First-principles data

| Compound | Symmetry | System | Theory | Remark | Formation enthalpy [eV] |
|---|---|---|---|---|---|
| Ga$_{2}$AlP$_{3}$ | No. 115 | neutral Ga-site vacancy (site 2 of 3), 48-atom cell, μ$_{i}$ = μ$_{i}$(pure element) | PBEsol | - | 4.44 |
| CsKPdH$_{2}$ | No. 107 | neutral K-on-Cs antisite defect, 25-atom cell, μ$_{i}$ = μ$_{i}$(pure element) | SevenNet-l3i5 (machine-learned potential) | doubtful: it relaxed to a cell whose proportions differ from the given one's by over 8% | -0.13 |
| MgRh$_{2}$Ga$_{4}$ | No. 136 | neutral Rh-site vacancy, 28-atom cell, μ$_{i}$ = μ$_{i}$(pure element) | r2SCAN | - | 2.21 |
| HfPdNiAl | No. 164 | neutral Pd-on-Hf antisite defect, 32-atom cell, μ$_{i}$ = μ$_{i}$(pure element) | r2SCAN | - | 1.98 |
| Ta2Mo3S10 | - | neutral S vacancy (site 1 of 5) in a sheet, 30-atom cell, from the pure elements | HSE06 | doubtful: it includes the strain energy of another functional's geometry | 2.75 |
| PtPdS$_{4}$ | No. 14 | neutral Pt-on-Pd antisite defect, 24-atom cell, μ$_{i}$ = μ$_{i}$(pure element) | r2SCAN+rVV10 | - | -0.08 |
| RbAuF$_{6}$ | No. 148 | neutral F self-interstitial, 24-atom cell, μ$_{i}$ = μ$_{i}$(pure element) | r2SCAN | - | 0.93 |
| Cd6SSeTe4 | P3m1 | neutral Cd vacancy (V_Cd) (site 6 of 6), 36-atom cell, from the pure elements | LDA | doubtful: it includes the strain energy of another functional's geometry | 3.18 |
| ScBi3Sb2Te9 | P3m1 | neutral Cu interstitial, 45-atom cell, from the pure elements | r2SCAN+D3(BJ)+SOC | doubtful: it includes the strain energy of another functional's geometry | 0.27 |
| Ba$_{2}$Cu$_{2}$SSe$_{2}$ | No. 12 | neutral Se-on-S antisite defect, 28-atom cell, μ$_{i}$ = μ$_{i}$(pure element) | PET-MAD-S 1.6 (machine-learned potential) | - | 0.54 |
| Co$_{2}$Ni$_{2}$Si$_{3}$Ge$_{5}$ | No. 8 | neutral Ge-on-Si antisite defect (site 2 of 3), 36-atom cell, μ$_{i}$ = μ$_{i}$(pure element) | PET-OMat-S (machine-learned potential) | - | 0.23 |
| Sc$_{4}$Au$_{2}$AgGa | No. 166 | neutral Ga-on-Ag antisite defect, 32-atom cell, μ$_{i}$ = μ$_{i}$(pure element) | PET-MAD-S 1.6 (machine-learned potential) | - | -0.66 |